According to r2SCAN+rVV10, RbSbH<sub>2</sub>Cl<sub>8</sub> in P-1 has a band center ε_1s − E<sub>VBM</sub> of occupied H states of -5.04 eV, a chlorine 3p occupation number per atom of 5.4 and a band center ε_3p − E<sub>VBM</sub> of occupied Cl states of -1.56 eV.
At the r2SCAN+U level, Rb<sub>2</sub>NaUCl<sub>6</sub> in P2<sub>1</sub>/c shows a band center ε_3p − E<sub>VBM</sub> of occupied Cl states of -4.06 eV.
At the r2SCAN+rVV10 level, CsNdHgSe<sub>3</sub> in Cmcm shows a band center ε_4p − E<sub>VBM</sub> of occupied Se states of -1.59 eV.
According to r2SCAN+rVV10, CdSnGeBr<sub>6</sub> in P-31c has a band center ε_4s − E<sub>VBM</sub> of occupied Ge states of -6.69 eV, a germanium 4p occupation number per atom of 1.6, a bromine 4p occupation number per atom of 5.4 and a band center ε_4p − E<sub>VBM</sub> of occupied Br states of -2.81 eV.